DFT results

We ran DFT-PBEsol on monoclinic Ni7 Zn3 [C2/m] ((010)-layered antiferromagnetic order) (remark: doubtful: a label or description may not fit the structure that was computed) and found that its average volume per atom is 11.0 A^3/atom.

When tetragonal ordered Mg₀.₂Hg₀.₈S₀.₂Te₀.₈ [I4̄m2] is calculated with DFT-r2SCAN, the formation enthalpy is -0.34 eV/atom.

We ran SevenNet-0 (machine-learned potential) on Pt7LiCu4 [Pmm2] and found that its incompressibility is 162 GPa.

We ran r2SCAN+rVV10 on rhombohedral zinc carbodiimide [R3̄m] (-2% [11̄00] uniaxial strain) and found that its strain-induced change in total energy is 1.793 meV/atom and its applied uniaxial stress (σ > 0 for tension) is -2.595 GPa.

We ran rev-vdW-DF2 on trigonal diphosphorus triselenide [P3̄m1] (remark: doubtful: the gap is so narrow that the bands may be crossed or inverted) and found that its calculated smallest direct gap is 0.331 eV.

We ran DFT-PBEsol on an atomically thin sheet of Se8 Sn3 Ti1 (ε_yy = +1.5%, other strain components zero, y in-plane and ⊥ shortest lattice vector) and found that its work function Φ is 5.75 eV.

When Sc3Ga2Al2N7 [R3m] is calculated with DFT-PBEsol, the formation enthalpy is -1.27 eV/atom.

We ran DFT-r2SCAN on tetragonal Ag4 Al1 Mg3 [I4/mmm] and found that its mass density is 6.334 g/cm³, its mean distance to the closest neighbouring atom is 2.805 Å, its a is 4.620 Å, its cell parameter along the c axis is 13.05 Å and its average of the 14 shortest interatomic distances from the Ag site is 3.016 Å.

When monoclinic As2 B6 N3 Sb1 [Cm] is calculated with DFT-PBEsol, the average volume per atom is 10.0 A^3/atom.

When tetragonal Co4 Si1 [I4/m] (NM calculation) is calculated with DFT-HSE06, the electronic DOS in a window of about ±0.4 eV centered on the Fermi energy is 0.545 states/eV per atom.

When orthorhombic ordered W₀.₅Mo₀.₅NbAs₂ [Pmm2] is calculated with DFT-PBEsol, the average volume per atom is 16.5 A^3/atom.

We ran DFT-HSE06 on orthorhombic B2 Ca1 Se4 [Cccm] and found that its calculated bandgap is 2.36 eV.

We ran PET-OMat-S (machine-learned potential) on tetragonal Al2 Cu2 Ir1 Pt1 Ti2 [P4̄m2] and found that its C44 is 89.10 GPa, its ν (Hill average) is 0.387, its aggregate compressional wave velocity V_P is 4.801 km/s, its speed of sound (shear waves, polycrystal) is 2.058 km/s and its θ_D from elastic constants is 284.9 K.

When monoclinic Au1 Ge2 Pd8 [C2/m] (under biaxial strain of -3% in the (001) plane) is calculated with DFT-r2SCAN, the electronic DOS in a window of about ±0.4 eV centered on the Fermi energy is 0.420 states/eV per atom, the strain-induced change in total energy is 15.50 meV/atom and the average of the two in-plane principal stresses (tension taken as positive) is -4.975 GPa.

We ran MN15-L on tetragonal Ag3 Y4 Zn1 [P4/mmm] (under biaxial strain of +2% in the (001) plane) and found that its calculated bandgap is 0.00 eV.

When LiNbO3-type MgTiO3 [R3c] (+2% biaxial strain in the (0001) plane, other dimensions held) is calculated with AM05, the direction-averaged hole mass m_h (harmonic mean) is 2.158 mₑ.